Simulation summary

PBE+D3 run on rhombohedral AuAlOSe in R3m finished: near-Fermi-level density of states (DOS, window half-width ≈ 0.2 eV) = 0.281 states/eV per atom, avg. Fermi velocity vF = 8.557 10⁵ m/s
GLLB-SC run on K6ZnTe4 in P63mc finished: electron effective mass m* = 0.39 m_e
PBE run on Ru2GeSi in Fm-3m finished: bulk modulus B = 232 GPa
PET-OMat-S (machine-learned potential) run on spinel CdIn2Se4, +0.8% uniaxial deformation along [111] finished: V/N = 27.8 Å³/atom